Computed values

formula & symmetry & case & functional & result \\
\hline
Y4InSnC2 & P-6m2, hexagonal & - & r²SCAN & lattice parameter a 3.625 Å; c-axis lattice parameter 16.01 Å; theoretical density 5.588 g/cm3; avg. NN distance r_NN 2.710 Å; minimum atomic pair distance r_min 2.479 Å \\
BaLaNiRuO6 & I-4, tetragonal & Ga_Ru center, 1 in 4 & r²SCAN & lattice parameter a 5.541 Å; c-axis lattice parameter 8.017 Å; ⟨d⟩ from the doped site to its 6 NNs 2.000 Å; relative change in mean atomic volume -1.489 % \\